First-principles data

r2SCAN meta-GGA run on Mn3Ni2Be20Al5 (space group Cmc2_1, orthorhombic) finished: net spin moment = 0.0 μB/atom
r2SCAN meta-GGA run on Li5Fe3Co2RuAs6 (space group Pmm2) finished: net spin moment = 0.0 μB/atom
r2SCAN meta-GGA run on dry ice (carbon dioxide) finished: net spin moment = 0.0 μB/atom
r2SCAN meta-GGA run on Cs4CuAlTe4 (space group I222, orthorhombic) finished: net spin moment = 0.0 μB/atom
r2SCAN meta-GGA run on Au4ZrO4 (space group R-3m, rhombohedral) finished: net spin moment = 0.0 μB/atom
r²SCAN+rVV10 run on CuMnOSe (space group P4/nmm, tetragonal) finished: net spin moment = 0.0 μB/atom
r2SCAN meta-GGA run on BaAl2O3(TeO3) (space group P1) finished: net spin moment = 0.0 μB/atom
r²SCAN+rVV10 run on ZnGa2SiS6 (space group Pna2_1, orthorhombic) finished: net spin moment = 0.0 μB/atom
r²SCAN+rVV10 run on Ni2Sc2Te5 (space group R-3m) finished: net spin moment = 0.0 μB/atom
r2SCAN meta-GGA run on SrVO3F (space group P4/nmm) finished: net spin moment = 0.0 μB/atom
r2SCAN meta-GGA run on Mg2InC (space group P2_1/m, monoclinic) finished: net spin moment = 0.0 μB/atom
r2SCAN meta-GGA run on ZrMo2O5 (space group Cmcm, orthorhombic) finished: net spin moment = 0.0 μB/atom
r²SCAN+U run on HfTi3O5 (space group P21/c) (remark: the magnetic order is undecided) finished: net spin moment = 0.0 μB/atom
r2SCAN meta-GGA run on Sr3YScAs4 (space group P4/nmm) finished: net spin moment = 0.0 μB/atom
r²SCAN+rVV10 run on ScMn3P3 (space group Cm) finished: net spin moment = 0.3 μB/atom
r2SCAN meta-GGA run on Nd2Fe3CoSi4 (space group C222, orthorhombic) (remark: 4f moments left out; the magnetic order is undecided) finished: net spin moment = 0.1 μB/atom